Computed values

[PBEsol] YGaN₂ (yttrium gallium nitride) in P3m1, -3% biaxial strain in the (0001) plane, other dimensions held: hole mass (harmonic mean over directions) = 1.939 m_e, energy relative to the unstrained cell = 25.67 meV/atom, mean in-plane stress, positive in tension = -9.519 GPa
[PBEsol] C in Fd-3m, -1.6% biaxial strain in the (001) plane: hole mass (harmonic mean over directions) = 0.332 m_e, energy relative to the unstrained cell = 12.82 meV/atom, mean in-plane stress, positive in tension = -20.02 GPa [experiment: unstrained C (diamond, Fd-3m): hole mass 1.1 m_e (300 K)]
[PBEsol] In₂GaP₃ (indium gallium phosphide) in I4̄m2, on the lattice of In2AlP3: hole mass (harmonic mean over directions) = 0.142 m_e
[PBEsol] cubic dirubidium selenide (remark: doubtful): hole mass (harmonic mean over directions) = 2.349 m_e
[PBE] GaAl2N3 in I4/mmm, -1.5% biaxial strain in the (100) plane (remark: doubtful): hole mass (harmonic mean over directions) = 0.561 m_e
[LDA (VWN)] LiBaAs in P-6m2: hole mass (harmonic mean over directions) = 0.134 m_e
[LDA] Sc2AlN3 in I4/mmm, +4.5% uniaxial strain along [001], other dimensions held (remark: doubtful: the gap is so narrow that the bands may be inverted): hole mass (harmonic mean over directions) = 0.324 m_e
[LDA] CaF2 in Fm-3m: hole mass (harmonic mean over directions) = 1.900 m_e
[WC] GaAl₂P₂Sb in I4̄m2, on the lattice of GaAl2P2As (remark: doubtful): hole mass (harmonic mean over directions) = 0.247 m_e
[PBEsol] Na₂In₂Se₃S in Cm (remark: doubtful): hole mass (harmonic mean over directions) = 0.633 m_e
[r2SCAN+D3(BJ)] InAl₂N₃ (indium aluminum nitride) in I4̄m2 (remark: doubtful): hole mass (harmonic mean over directions) = 0.561 m_e
[PBEsol] rock-salt LiCl in Fm-3m (remark: doubtful): hole mass (harmonic mean over directions) = 1.114 m_e
[PBEsol] cubic barium difluoride in Fm3̄m, at 7.5 GPa (remark: doubtful): hole mass (harmonic mean over directions) = 3.081 m_e
[PBEsol+D3(BJ)] zincblende boron monophosphide: hole mass (harmonic mean over directions) = 0.277 m_e
[LDA] ilmenite-type magnesium metagermanate in R3̄, at 4 GPa: hole mass (harmonic mean over directions) = 1.925 m_e
[SCAN] GaBAsSb in R3m: hole mass (harmonic mean over directions) = 0.151 m_e